1. PbCN2 (Pnma, orthorhombic): rev-vdW-DF2 theoretical minimum direct band gap 2.003 eV
2. Cs2Sb (Pnma, orthorhombic), (010) surface, 9.5 Å film: HISS (remark: doubtful: the gap is so narrow that the bands may be crossed or inverted) theoretical minimum direct band gap 0.172 eV
3. Y2Sc3InN6 (C2, monoclinic), neutral scandium monovacancy (V_Sc) (site 2 of 3), 36-atom cell: r2SCAN (remark: doubtful: the moment doesn't fit the electron count, so bands are partly filled on this k-mesh) cell spin magnetic moment 2.728 μB, highest spin moment of any atom 0.426 μB
4. Pd8AgGa2 (C2/m, monoclinic), (110) surface, 3.8 Å film: r²SCAN+SOC density of states within about 0.2 eV of the Fermi energy 0.540 states/eV per atom
5. In8Se7S (P3m1, trigonal), neutral fluorine interstitial (F_i), 48-atom cell: GAM (remark: doubtful: the moment doesn't fit the electron count, so bands are partly filled on this k-mesh) cell spin magnetic moment 0.556 μB, highest spin moment of any atom 0.035 μB
6. Sc5SnTe5 (C2/m, monoclinic), (100) surface, 12.2 Å film: WC (remark: doubtful: it includes the strain energy of another functional's geometry) E_surf 1.12 J m-2
7. HfTiGe (P31m, trigonal), tantalum substitutional on hafnium (Ta_Hf), 1 in 9: HSE06 (remark: doubtful: it includes the strain energy of another functional's geometry) energy of substitution 0.43 eV
8. MgZn3SeTe3 (Pmm2): PBEsol+D3(BJ) effective mass of electrons 0.11 m0
9. Ge3Bi12Si2Te19 (P31m, trigonal), far pair: PET-OMat-S (machine-learned potential) (remark: doubtful: it includes the strain energy of another functional's geometry) energy change ΔE on forming the pair from isolated defects -0.115 eV
10. LaAl3Ge2 (P6_3/mmc, hexagonal): optPBE-vdW (remark: doubtful) density of states within about 0.4 eV of the Fermi energy 0.451 states/eV per atom
11. Pt3Sn4 (C2/m, monoclinic), (110) surface, 8.0 Å film: LDA theoretical band-gap energy 0.00 eV
12. Pd5BiSe2 (I4/mmm, tetragonal), freestanding sheet, 3 layers: r²SCAN+D3(BJ) cleaving energy 0.70 J m-2